Computed values

tetragonal Al₅Zn₃Sr₂ (P4̄m2)
functional: WC
remark: doubtful
electronic DOS in a window of about ±0.2 eV centered on the Fermi energy: 0.313 states/eV per atom

tetragonal Sn₃Au₄ (I4/mmm)
functional: HSE06
electronic DOS in a window of about ±0.2 eV centered on the Fermi energy: 0.307 states/eV per atom

tetragonal RhLa₂Ca₂ (P4/mmm)
functional: mBEEF
electronic DOS in a window of about ±0.2 eV centered on the Fermi energy: 0.919 states/eV per atom

monoclinic ZrSe₃ (P2₁/m), -1% axial strain in the [010] direction
functional: optPBE-vdW
E_strain: 0.905 meV/atom
uniaxial stress (+ tensile, − compressive): -1.130 GPa

monoclinic Cu₂MgGeSe₃Te (Cm), lattice fixed to that of MgCu₂SiSe₃Te
functional: SevenNet-l3i5 (machine-learned potential)
lowest optical phonon frequency at Γ (imaginary shown as negative): 44.29 cm^-1

trigonal Ga₂NAs (P3m1), +1% (0001) biaxial strain, out-of-plane dimension fixed
functional: PBEsol
electron-phonon resistivity at 300 K: 44.8 μΩ cm

rhombohedral PtSrBaGe (R3m)
functional: WC
volume: 35.1 A^3/atom

orthorhombic Rh₂Re (Cmcm), under an applied pressure of 2.5 GPa
functional: PET-OMat-S (machine-learned potential)
lowest optical phonon frequency at Γ (imaginary shown as negative): 91.66 cm^-1

tetragonal InAsO₄ (I4₁/a)
functional: PBEsol
bulk modulus: 158 GPa

hexagonal CaBaOS (P6₃mc)
functional: PBEsol
ε_s: 10.0

rhombohedral ordered Sn₀.₄Si₀.₄Ge₀.₂ (R3m)
functional: GFN1-xTB (tight binding)
volume: 26.5 A^3/atom

ScAl5N6 (P31m)
functional: r2SCAN-L
volume: 10.9 A^3/atom